Computed values

Compound	Symmetry	System	Theory	Result
alpha-Al₂O₃	-	nearest-neighbor Ge_{Al}–Zr_{Al} pair, charge 0, atom: Ge with 3 O at 1.87 Å, part of the defect	r²SCAN	Ge Bader charge q (ground state) 1.48 e
RhAl	Pm-3m	Ge on Rh's site	r²SCAN	q_Bader(Ge) -1.15 e; μ(Ge) 0 Bohr magnetons; relaxation volume ΔV_rel 6.0 Å³; d_min(Ge-Al) 2.63 Å; d_min(Ge-Rh) 2.98 Å
alpha-quartz SiO₂	P3₂21	nearest-neighbor Ge_{Si}–Liᵢ pair, charge -1, atom: Ge with 3 O at 1.86 to 1.94 Å, part of the defect	r²SCAN	Ge Bader charge q (ground state) 1.36 e
rutile GeO₂	P4₂/mnm	nearest-neighbor Al_{Ge}–Sb_{Ge} pair, charge 0	r²SCAN	q_Bader(Ge) for one atom 4.2 Å from the defect center 2.59 e; q_Bader(Ge) for one atom 4.4 Å from the defect center 2.59 e
AlTi₂N	P6₃/mmc	Ge_{N} center	r²SCAN	q_Bader(Ge) -1.48 e; μ(Ge) 0 Bohr magnetons; relaxation volume ΔV_rel 19.5 Å³; d_min(Ge-Ti) 2.31 Å
diamond-cubic Ge	Fd-3m	B on Ge's site next to Bi on Ge's site, at the measured lattice, charge 0	r²SCAN	mean Bader charge on 3 Ge atoms at 2.7 Å from the defect centre 0.12 e; mean Bader charge on 3 Ge atoms at 3.4 Å from the defect centre -0.03 e; mean Bader charge on 5 Ge atoms at 4.0 Å from the defect centre -0.01 e; mean Bader charge on 3 Ge atoms at 4.8 Å from the defect centre -0.01 e; q_Bader(Ge) for one atom 5.3 Å from the defect center 0.00 e; q_Bader(Ge) for one atom 5.6 Å from the defect center 0.00 e